crystal	case	method	remark	quadrupole coupling C_Q of ²H [MHz]	field-gradient asymmetry η
a-InGaZnO4 (cooling rate 270 K/ps)	H atom (of a hydroxyl; nearest O at 0.964 and 2.29 Å; its O has Ga at 2.06 Å (which has 5 O), Zn at 2.14 Å (5 O), In at 2.17 Å (6 O)) at interstitial H (charge +1; as a hydroxyl; nearest metals Ga at 2.3 Å, In at 2.5 Å, Ga at 2.5 Å, Zn at 2.6 Å and Ga at 2.7 Å)	LAK on r2SCAN geometries	such values missed their lab check, which had only other elements; a learned potential made the glass	0.307	0.05
amorphous In-Ga-Zn-O (In:Ga:Zn = 2:1:1)	H atom (of a hydroxyl; nearest O at 1.016 and 1.55 Å; its O has Ga at 1.98 Å (which has 4 O), Zn at 2.26 Å (5 O), In at 2.28 Å (6 O)) at interstitial H (charge +1; as a hydroxyl; nearest metals Ga at 2.3 Å, Zn at 2.5 Å, In at 2.7 Å, Ga at 2.7 Å and Zn at 2.8 Å)	DFT-r2SCAN	such values missed their lab check, which had only other elements; a learned potential made the glass	0.157	0.11